Calculated properties

compound & symmetry & system & method & remark & result \\
\hline
HgGeSb2 & I-42d & (110) surface, 6.7 Å film & DFT-r2SCAN & - & density of states within about 0.2 eV of the Fermi energy 0.148 states/eV per atom \\
Mo1 Rh1 & P4/mmm, tetragonal & (110) face, 7.7 Å thick & MS0 & - & WF 4.50 eV \\
Ba1 La1 O6 Ti2 & P4/mmm, tetragonal & - & DFT-PBEsol & - & density of states within about 0.4 eV of the Fermi energy 0.267 states/eV per atom \\
silver aluminate & Pna2₁, orthorhombic & iron atom occupying an aluminum lattice site (Fe_Al), 1/8 substitution & DFT-r2SCAN & - & net μ_spin per cell 5 μ_B; maximum spin magnetic moment on a single atom 3.843 μ_B \\
Co1 Ni1 Pd1 Pt2 & P4mm, tetragonal & - & DFT-r2SCAN & - & magnetic moment per atom 0.80 μB/atom \\
C1 Si1 Ti3 & - & slab cut parallel to the (001) plane, about 12 Å thick, orientation given in the ordered crystal's axes, with tantalum in place of the outermost titanium & DFT-PBEsol & - & mean nearest-neighbor separation 2.179 Å; geometric thickness (center to center of the outermost atoms) 10.60 Å; substituent–host nearest-neighbor distance in the film 2.037 Å \\
ordered Ba₀.₈₇₅Ca₀.₁₂₅ & Fm3̄m, cubic & - & DFT-PBEsol & - & density of states within about 0.4 eV of the Fermi energy 1.666 states/eV per atom \\
Pt1 Sn4 & P4/nbm, tetragonal & - & DFT (LDA) & doubtful & density of states within about 0.2 eV of the Fermi energy 0.437 states/eV per atom \\
C15 TaCr₂ & - & iridium atom occupying a chromium lattice site (Ir_Cr), 1/16 substitution & r2SCAN-L & doubtful: it includes the strain energy of another functional's geometry & substitutional energy -0.60 eV \\
Bi1 Fe1 O4 & I4₁md, tetragonal & neutral bismuth-on-iron antisite (Bi_Fe), 36-site supercell & HSEsol & doubtful: the cells may be in different spin or electronic states, so their differences needn't come from the stated change & net μ_spin per cell 16.08 μ_B; maximum spin magnetic moment on a single atom 4.062 μ_B \\
Ag9Cu & P4/m & (110) surface, 18.0 Å film & DFT-PBEsol & doubtful & density of states within about 0.2 eV of the Fermi energy 0.281 states/eV per atom \\
Be3CdZn3S7 & R3m & neutral Li interstitial, 42-atom cell, from the pure elements & DFT-HSE06 & doubtful: it includes the strain energy of another functional's geometry & E_f 0.90 eV \\
K1 Te2 Tl1 & I4/mcm, tetragonal & tin atom occupying a thallium lattice site (Sn_Tl), 1/8 substitution & DFT-r2SCAN & - & computed max. energy gap near E_F 0.231 eV; computed HOMO-LUMO energy gap ΔE_HL 0.000 eV \\
galena (lead sulfide) & Fm3̄m, cubic & antimony atom occupying a sulfur lattice site (Sb_S), 12.5% Sb substitution & r2SCAN+rVV10 & - & cell length a 5.981 Å; mean dopant-site bond length (CN = 6) 3.053 Å; ΔV_atom/V_atom 2.025 % \\
C5 Nb1 Si4 & I4̄m2, tetragonal & boron atom occupying a carbon lattice site (B_C) (site 2 of 3), 1/25 substitution & DFT-HSE06 & doubtful: it includes the strain energy of another functional's geometry & substitutional energy 1.38 eV \\
S6 Se2 Ta3 W1 & Imm2, orthorhombic & phosphorus atom occupying a selenium lattice site (P_Se), 1/4 substitution & DFT (LDA) & - & density of states within about 0.4 eV of the Fermi energy 0.517 states/eV per atom \\
ordered MnCo₄Al₀.₅In₂.₅ & P2/m, monoclinic & - & SevenNet-0 (machine-learned potential) & - & shear modulus (VRH average) 26.37 GPa; modulus of elasticity (Hill average) 74.57 GPa; highest Γ-point phonon frequency of the simulation cell 266.2 cm⁻¹; alloy formation enthalpy from the R3̄m parent compounds MnCo₄In₃ and MnCo₄Al₃ 23.31 meV atom⁻¹; Poisson's ratio (Voigt–Reuss–Hill average) 0.414; longitudinal wave speed c_L in a polycrystal 4.512 km s⁻¹ \\
Br1 H1 K2 S1 & P2₁/m, monoclinic & (010) face, 12.0 Å thick & DFT-PBEsol & - & E_vac − E_VBM 4.85 eV \\
ordered Sn₀.₅Si₀.₅O₂ & C222₁, orthorhombic & - & DFT-PBEsol & - & effective mass of electrons 0.54 m_0 \\
Ag1 Ca1 Ge2 & Pnma, orthorhombic & (110) face, 9.2 Å thick & DFT (LDA) & doubtful & density of states within about 0.2 eV of the Fermi energy 0.339 states/eV per atom \\
Ir1 O8 V2 W1 & Imm2, orthorhombic & - & MACE-MPA-0 (machine-learned potential) & doubtful: it relaxed to a cell whose proportions differ from the given one's by over 8% & V/N 11.2 Å³ per atom \\
ordered Hf₀.₆Zr₀.₄S₁.₂Te₀.₈ & P1, triclinic & neutral vacant sulfur site (Va_S) (site 4 of 6), 30-site supercell, all Δμ = 0 relative to the elemental phases & BEEF-vdW & doubtful: it includes the strain energy of another functional's geometry & E_f 3.53 eV \\
C1 La1 N2 O2 Y1 & P3m1, trigonal & - & DFT-HSE06 & - & computed max. energy gap near E_F 5.140 eV; computed HOMO-LUMO energy gap ΔE_HL 5.140 eV \\
L1₁-ordered PtCu & - & cadmium atom occupying a platinum lattice site (Cd_Pt), 6.25% Cd substitution & DFT-HSE06 & - & density of states within about 0.4 eV of the Fermi energy 0.350 states/eV per atom \\
antimony trisulfide & P2₁/c, monoclinic & two-dimensional structure, 2-layer slab & rVV10 & - & electron affinity (EA) 4.28 eV \\
BaSrAl4 & F-43m & Ca substituting for Sr, 1 in 4 & DFT-HSE06 & - & substitutional energy -0.01 eV \\
Cr1 Hf4 N3 & P6₃/mmc, hexagonal & - & DFT-PBEsol & - & K_0 188 GPa \\
Ge2 Rh5 Si1 & Pbam, orthorhombic & gallium atom occupying a silicon lattice site (Ga_Si), 1/4 substitution & DFT-PBEsol & - & density of states within about 0.4 eV of the Fermi energy 0.536 states/eV per atom \\
N1 Ti1 Zr2 & P6₃/mmc, hexagonal & (112̄0) face, 7.9 Å thick & DFT-HSE06 & - & WF 3.05 eV \\
Cu2 Sn4 Sr3 & C2/m, monoclinic & (110) face, 8.5 Å thick & DFT-PBEsol & - & WF 3.53 eV \\
Nb2 Ti3 & I4/mmm, tetragonal & (001) face, 7.3 Å thick & r2SCAN+D3(BJ) & - & WF 3.32 eV \\
Ac2 Mn1 Ni1 O6 & C2/m, monoclinic & lead atom occupying a manganese lattice site (Pb_Mn), 1/4 substitution & DFT-r2SCAN & - & cell length a 9.752 Å; unit cell dimension b 5.603 Å; cell parameter along the c axis 5.672 Å; mean dopant-site bond length (CN = 6) 2.109 Å; ΔV_atom/V_atom 4.576 % \\